| Crystal | Space group | Case | experiment | Theory | Result |
|---|---|---|---|---|---|
| NaCl-type VH | - | - | - | r2SCAN meta-GGA | net magnetic moment 0.0 μB per atom |
| Sn2PdO6 | P4_2/mnm | - | - | DD-r2SCANH with spin-orbit coupling | calculated band gap 2.7 eV |
| Tm2O4 | C2/m | temperature: 300 | - | HSE06 hybrid DFT | lattice thermal conductivity in its best direction at 300 K by the Boltzmann equation in HSE06 19.66 W/(m K); mean lattice thermal conductivity with one isotope of each element at 300 K by the Boltzmann equation in HSE06 18.46 W/(m K); share of the heat-carrying phonons' scattering that is by four-phonon collisions at 300 K by the Boltzmann equation in HSE06 3.2 %; free path beyond which half of the heat is carried at 300 K by the Boltzmann equation in HSE06 64.8 nm; lattice thermal conductivity along a at 300 K by the Boltzmann equation in HSE06 19.50 W/(m K); lattice thermal conductivity along b at 300 K by the Boltzmann equation in HSE06 19.46 W/(m K) |
| CuLiF4 | I4/mcm | - | - | r2SCAN meta-GGA | volume 10 Å³ per atom |
| Ni2(AsO4)Cl | I41/amd | - | - | r2SCAN meta-GGA | bulk modulus 133 GPa |
| TiGe3O8 | Cmmm | - | - | r2SCAN meta-GGA | bulk modulus 247 GPa |
| NbNOF6 | I2_13 | - | - | r2SCAN+rVV10 | bulk modulus 25 GPa |
| CaZn7O8 | P3m1 | - | - | r2SCAN meta-GGA | bulk modulus 136 GPa |
| RbNaAl2C4N8 | P4_122 | - | - | r2SCAN meta-GGA | shear modulus 9 GPa; Young's modulus 24 GPa |
| V2C | Pnma | spin-orbit: if heavy | - | phonons alone in r2SCAN, at 300 K | phonon-limited resistivity at 300 K 40.64 μΩ cm; mean free path of electrons at 300 K in r2SCAN, with any correction for spin-orbit coupling 9.1 nm |
| WOs | Pmma | (001) surface | - | r2SCAN meta-GGA | surface energy 2.6 J/m² |
| ZnAg2GeTe4 | I-4 | - | - | r2SCAN meta-GGA | density 5.87 g/cm³; energy above competing phases -11 meV/atom; cohesive energy 2.74 eV/atom |
| AlMo2Si3(2-1-12) | P3_112 | - | - | r2SCAN meta-GGA | work function 4.5 eV |
| Cr2O3F | Amm2 | - | - | r2SCAN meta-GGA | calculated band gap 0.0 eV |
| La4Sr3C14(5 1 0) | Immm | - | - | r2SCAN meta-GGA | work function 2.3 eV |
| InScO3 | R-3 | - | - | r2SCAN meta-GGA | shear modulus 77 GPa; Young's modulus 204 GPa |
| InPd | Pm-3m | - | - | r2SCAN+rVV10 | density 10.69 g/cm³; energy above competing phases -7 meV/atom; cohesive energy 4.13 eV/atom; states at Fermi level 0.31 per eV per atom |
| MoLiO2 | P-1 | - | - | HSE06 hybrid DFT | calculated least direct gap 1.91 eV |
| PaNa3O4 | P2/c | gap: G0W0 | - | the Bethe-Salpeter equation (on r2SCAN's bands) | binding energy of the lowest singlet exciton by the Bethe-Salpeter equation 2.072 eV; height of the first bright exciton above the lowest singlet 787 meV; separation of the lowest singlet from the first that isn't dark 412 meV; total oscillator strength of the first bright exciton 0.12 per nm³; best-polarised oscillator strength of the first bright exciton 0.3 per nm³; height of the lowest singlet exciton above the lowest triplet 249.2 meV |
| AlIrFeTi | F-43m | temperature: 300, bands: hse06, carriers: electrons, doping: 19 | - | AMSET without the carriers' screening of phonons (r2SCAN's bands fitted to HSE06's, with spin-orbit coupling) | Seebeck coefficient with 10¹⁹ electrons per cm³ at 300 K by AMSET -372 μV/K; peak power factor with electrons at 300 K by AMSET 111.3 μW/(cm K²); peak power factor with electrons at 300 K by AMSET along the best axis 111.3 μW/(cm K²); ratio of the best axis's peak power factor with electrons at 300 K by AMSET to the worst axis's at that doping 1.0; peak figure of merit with electrons at 300 K for an assumed lattice 0.93 |
| Ti4O7 | P1 | - | Ti4O7 (triclinic, P-1): density = 4.32 g/cm³ (X-ray density) | r2SCAN+U | density 4.26 g/cm³; energy above competing phases 7 meV/atom |
| Pt3Si2 | R-3c | - | - | r2SCAN meta-GGA | formation energy -0.5 eV per atom |
| SnNi4Mg2Sb | P4/mmm | - | - | GGA-PBEsol | net magnetic moment 0.0 μB per atom |
| Al2Cr3Ge4 | C2 | - | - | r2SCAN meta-GGA | largest atomic moment 1.97 μB; magnetisation 0.00 T; size of the spin polarisation at Fermi level 0.00 %; lead of parallel spins over the best other order -50 meV per magnetic atom |